DFT results

1. saturated AlN(10-10) with one Al–OH bond per topmost Al and one N–H bond per topmost N, band of the umbrella of CH3 bonded to N (6 modes per cell) at the reacting site after the step O-H* + Hf(NMe2)4 → O-Hf(NMe2)3* + HNMe2, 0.9 nm² per periodic cell: PBEsol (remark: not checked against measurements; the product may have lower forms) absolute IR intensity A per cell (E-field perpendicular to the surface) 1.6 km/mol
2. hydroxylated (101) face of α-cristobalite SiO2 with 4.9 OH nm⁻² present as single silanols, band of the bend of OH bonded to Hf and Si (mixed with the Si-O stretch of OH bonded to Si; bend of OH bonded to Si; 2 modes per cell) at the reacting site before the step Hf-O-H* + SiH3(NiPr2) → Hf-O-SiH3* + HNiPr2 (earlier: HfCl4 binds at O-H and loses Cl as HCl, then H2O replaces the grafted group's Cl with OH, releasing HCl (three times)), 1.6 nm² per periodic cell: PBEsol (remark: not checked against measurements) absolute IR intensity A per cell (E-field perpendicular to the surface) 210 km/mol
3. clean Si(100)-p(2×2) with buckled dimers, band of the Hf-Cl stretch of Cl bonded to Hf (the higher in wavenumber of 2 such; one mode per cell) at the reacting site before the step HfCl3* → HfCl2* + Cl* (earlier: HfCl4 dissociates at its bond to Cl), 1.2 nm² per periodic cell: PBEsol (remark: not checked against measurements; rough, from few k-points) IR intensity per cell summed over both in-plane directions 18 km/mol
4. bare Ru(0001), band of the C-H stretch of CH3 bonded to C (the lower in wavenumber of 2 such; one mode per cell) at the reacting site after the step AlMe2(OiPr) → AlMe(OiPr)* + Me*, 1.0 nm² cell: PBEsol (remark: not checked against measurements; the product may have lower forms) absolute IR intensity A per cell (E-field perpendicular to the surface) 18 km/mol
5. clean Ge(100)-p(2×2) with buckled dimers, band of the antisymmetric N-C stretch of CH3 bonded to N (one mode per cell) at the reacting site after the step SiMe3(NMe2) → SiMe3* + NMe2*, 1.3 nm² per periodic cell: PBEsol (remark: not checked against measurements; the product may have lower forms) absolute IR intensity A per cell (E-field perpendicular to the surface) 5.9 km/mol
6. TiN(111), with a full layer of NH in the places of the next N, band of the Mo-Cl stretch of Cl bonded to Mo (mixed with the antisymmetric Ti-N stretch of N bonded to Mo and three Ti; one mode per cell) at the reacting site after the step N-H* + MoO2Cl2 → N-MoO2Cl* + HCl, 0.9 nm² cell: PBEsol (remark: not checked against measurements; an idealized termination; the product may have lower forms) absolute IR intensity A per cell (E-field perpendicular to the surface) 5.5 km/mol
7. adsorbate-free Rh(111), band of the antisymmetric C-H stretch of CH3 bonded to O (2 modes per cell) at the reacting site before the step OMe* + H* → MeOH (earlier: MeOH dissociates at a bond to H), 1.0 nm² per periodic cell: r2SCAN+rVV10 (remark: not checked against measurements) absolute IR intensity A per cell (E-field perpendicular to the surface) 0.0 km/mol
8. adsorbate-free Ir(111), band of the skeletal bend at CH bonded to two C and Ir (mixed with the C-C stretch of CH3 bonded to C; the lower in wavenumber of 2 such; one mode per cell) at the reacting site after the step Pt(MeCp)Me3 → Pt(MeCp)Me2* + Me*, 1.0 nm² per periodic cell: PBEsol (remark: not checked against measurements; other bonds also changed, which the equation doesn't show; the product may have lower forms) absolute IR intensity A per cell (E-field perpendicular to the surface) 0.0 km/mol
9. bare InP(110) surface, band of the symmetric C-H stretch of CH3 bonded to Si (3 modes per cell) at the reacting site after the step SiMe3(NMe2) → SiMe3* + NMe2*, 1.5 nm² per periodic cell: rev-vdW-DF2 (remark: not checked against measurements; the product may have lower forms) absolute IR intensity A per cell (E-field perpendicular to the surface) 3.2 km/mol
10. β-Si3N4(0001) with 6.0 NH2 and 6.0 NH per nm², band of the bend of NH bonded to two Si (mixed with the antisymmetric Si-N stretch of NH bonded to two Si; one mode per cell) at the reacting site after the step N-H* + Hf(OMe)4 → N-Hf(OMe)3* + MeOH, 1.5 nm² cell: r2SCAN+rVV10 (remark: not checked against measurements; the product may have lower forms) absolute IR intensity A per cell (E-field perpendicular to the surface) 12 km/mol
11. hydroxyl-covered (0001) facet of hexagonal-phase La2O3 (10.0 OH/nm²), band of the bend of OH bonded to three La (mixed with the antisymmetric La-O stretch of OH bonded to three La; the 6th highest in wavenumber of 6 such; 6 modes per cell), 1.2 nm² per periodic cell: rev-vdW-DF2 (remark: not checked against measurements; one of several forms of this termination) absolute IR intensity A per cell (E-field perpendicular to the surface) 18 km/mol
12. hydroxylated monoclinic ZrO2(-111), with 4.5 bridging OH per nm², band of the antisymmetric Hf-O stretch of O bonded to Hf and Zr (mixed with the Zr-O stretch of O bonded to Hf and Zr; antisymmetric Zr-O stretch of O bonded to Hf and three Zr; 2 modes per cell) at the reacting site after the step O-H* + O-HfCl3* → (O)2HfCl2* + HCl (earlier: HfCl4 binds at O-H and loses Cl as HCl), 1.3 nm² cell: r2SCAN+rVV10 (remark: not checked against measurements; the product may have lower forms; less sure, as it couples to atoms that were held) absolute IR intensity A per cell (E-field perpendicular to the surface) 6.5 km/mol
13. a-InGaZnO4 (6.9 OH/nm²), band of the bend of OH bonded to Ga and In (mixed with the Al-O stretch of O bonded to Al and two Zn; the 3rd highest in wavenumber of 3 such; one mode per cell) at the reacting site after the step O-H* + O-AlCl2* → (O)2AlCl* + HCl (earlier: AlCl3 monomer binds at O-H and loses Cl as HCl), 1.2 nm² per periodic cell: PBEsol (remark: not checked against measurements; one small patch, and a learned potential made the glass; other bonds also changed, which the equation doesn't show; the product may have lower forms; rough, from few k-points) IR intensity per cell summed over both in-plane directions 200 km/mol
14. adsorbate-free Ag(111), band of the symmetric C-H stretch of CH3 bonded to Si (3 modes per cell) at the reacting site after the step SiMe3(NMe2) → SiMe3* + NMe2*, 1.2 nm² per periodic cell: r2SCAN+rVV10 (remark: not checked against measurements; the product may have lower forms) absolute IR intensity A per cell (E-field perpendicular to the surface) 37 km/mol
15. hydroxylated (111) surface of bixbyite In2O3 with a bridging OH density of 3.4 nm⁻², band of the symmetric Hf-Cl stretch of Cl bonded to Hf (mixed with the antisymmetric In-O stretch of OH bonded to three In; one mode per cell) at the reacting site after the step O-H* + HfCl4 → O-HfCl3* + HCl, 1.8 nm² per periodic cell: PBEsol (remark: not checked against measurements; the product may have lower forms; less sure, as it couples to atoms that were held) absolute IR intensity A per cell (E-field perpendicular to the surface) 8.5 km/mol
16. bare Co(0001), band of the wag of CH2 bonded to C and S (mixed with the rock of CH3 bonded to C; one mode per cell) at the reacting site after the step EtSH → SEt* + H* (EtSH dissociates at a bond to H), 0.8 nm² cell: r2SCAN+rVV10 (remark: not checked against measurements; the product may have lower forms) absolute IR intensity A per cell (E-field perpendicular to the surface) 12 km/mol